First-principles data

* Nb on W's site beside C on S's site in free-standing monolayer 2H-WS2: HSE06 (remark: such sites, shapes and spins missed their lab check) net atomic charge of Nb from Bader analysis, charge state -1 1.72 e, separation between the C atom and its closest neighbour, W, for q = -1 2.01 Å, net atomic charge of C from Bader analysis, charge state -1 -1.05 e, total magnetic moment (spin only) in charge state -2 1 Bohr magnetons, separation between the Nb atom and its closest neighbour, C, for q = -2 2.09 Å, net atomic charge of Nb from Bader analysis, charge state -2 1.72 e
* ordered In0.25Al0.75P [#215], Nb-for-Al substitution, alloy with ordered site occupancies: r²SCAN Bader charge on Nb for defect charge state q = +2 1.63 e, Bader charge on Nb for defect charge state q = +1 1.51 e, Bader charge on Nb for defect charge state q = 0 1.35 e, Bader charge on Nb for defect charge state q = -1 1.20 e